Simulation summary

Formula & Symmetry & Case & Functional & Remark & (PF/τ)_max (300 K) [×10¹⁰ W/(m K² s)] & (PF/τ)_max (600 K) [×10¹⁰ W/(m K² s)] & (PF/τ)_max (900 K) [×10¹⁰ W/(m K² s)] \\
\hline
Rh$_3$InSnSe$_2$ & R$\bar{3}$m & electron carriers & r²SCAN + spin-orbit coupling & The undoped crystal's own electrons and holes change the coefficient by 10 μV/K or more up to 10²¹ per cm³ at 300 K, up to 10²¹ at 600 K and up to 10²¹ at 900 K, and the second set's often at heavier doping and lower temperature too. Those values hang on the overlap, and on giving electrons and holes the same relaxation time. r2SCAN can close a real gap. HSE06 gives these bands no gap & 4.7 & 12 & 11 \\